At the r²SCAN+U level, Cu2NiV3(PO4)6 (space group P1, triclinic) shows an effective mass of electrons of 6.00 m₀.

At the r²SCAN+rVV10 level, C2H6Br2S (space group P21/c, monoclinic) shows an effective mass of electrons of 5.10 m₀.

According to r2SCAN, LiScPtSi (space group F-43m, cubic) has an effective mass of electrons of 1.50 m₀.

According to r2SCAN, Li6OsO6 (space group R-3, rhombohedral) has an effective mass of electrons of 4.70 m₀.

According to r2SCAN, Rb2NaErF6 (space group Fm-3m, cubic) has an effective mass of electrons of 0.51 m₀.

At the r²SCAN+rVV10 level, K5AgBi2 (space group R-3m, rhombohedral) shows an effective mass of electrons of 0.16 m₀.

At the r²SCAN+rVV10 level, Se (space group C2221) shows an effective mass of electrons of 0.90 m₀.

According to r2SCAN, Bi4O5F2 (space group P-1, triclinic) has an effective mass of electrons of 0.97 m₀.

At the r²SCAN+rVV10 level, TlTaSe3 (space group Pnma, orthorhombic) shows an effective mass of electrons of 0.61 m₀.

According to r²SCAN+U, PbCoPaO5 (space group C2/c, monoclinic) has an effective mass of electrons of 40.00 m₀.

At the r²SCAN+rVV10 level, KTlIn2Cl8 (space group I-4) shows an effective mass of electrons of 2.10 m₀.

At the r²SCAN+rVV10 level, BaGdAgSe2S (space group Cmcm, orthorhombic) shows an effective mass of electrons of 0.70 m₀.

According to r²SCAN+rVV10, K2CaPaSe4 (space group P2/m, monoclinic) has an effective mass of electrons of 5.80 m₀.

According to r2SCAN, BaTaSbO6 (space group P-31c) has an effective mass of electrons of 0.79 m₀.

At the r²SCAN+U level, V2O4F (space group Cc) shows an effective mass of electrons of 2.60 m₀.

According to r²SCAN+rVV10, Tl2CeScSe4 (space group P2/m, monoclinic) has an effective mass of electrons of 1.30 m₀.

According to r²SCAN+rVV10, Sr3La2UAs6 (space group C2/m, monoclinic) has an effective mass of electrons of 23.00 m₀.

At the r2SCAN level, CsSrRhF6 (space group Imma, orthorhombic) shows an effective mass of electrons of 2.10 m₀.

At the r²SCAN+rVV10 level, C10H12N2 (space group P21/c, monoclinic) shows an effective mass of electrons of 1.60 m₀.

At the r2SCAN level, CsLiCdF4 (space group P21/m, monoclinic) shows an effective mass of electrons of 0.59 m₀.

According to r²SCAN+rVV10, LiBa4Pa3S12 (space group Im-3m, cubic) has an effective mass of electrons of 10.00 m₀.

At the r²SCAN+rVV10 level, ordered CsPbI0.5Cl2.5 (space group Amm2, orthorhombic) shows an effective mass of electrons of 0.31 m₀.

According to r²SCAN+rVV10, Ag3InGa2Se6 (space group I-4, tetragonal) has an effective mass of electrons of 0.10 m₀.

At the r²SCAN+U level, double perovskite Sr2ErMoO6 shows an effective mass of electrons of 1.00 m₀.

At the r2SCAN level, Bi3CuO6 (space group P2/m, monoclinic) shows an effective mass of electrons of 2.50 m₀.

According to r2SCAN, Ca2Nb2O7 (space group Cmc21) has an effective mass of electrons of 1.80 m₀.

According to r²SCAN+U, Li2Mn3F8 (space group P-1, triclinic) has an effective mass of electrons of 0.58 m₀.

According to r2SCAN, CaMg2(SO4)3 (space group P63/m) has an effective mass of electrons of 0.71 m₀.

According to r2SCAN, Na3Y3ZrS8 (space group R-3m) has an effective mass of electrons of 0.81 m₀.

According to r2SCAN, Sr3NF3 (space group Pm-3m, cubic) has an effective mass of electrons of 0.46 m₀.

According to r²SCAN+rVV10, nickel disulfide (NiS2) (space group R-3m, rhombohedral) has an effective mass of electrons of 0.47 m₀.

According to r2SCAN, Ag2Cr3TaS8 (space group P2/m) has an effective mass of electrons of 0.99 m₀.